Crystal  Symmetry  System  Theory  Result
Ga1 N4 Sc1 Y2  Pmmm  in the Y2ScInN4 lattice  PBEsol  calculated energy gap 0.3 eV
Co5Pt  Cmmm  -  HSE06  formation enthalpy -0.3 eV/atom
Mg1 Sn1 Te4 Zn2  I-4  -  LDA  calculated energy gap 0.5 eV
rhombohedral BiAlO3  -  -  LDA  formation enthalpy -2.3 eV/atom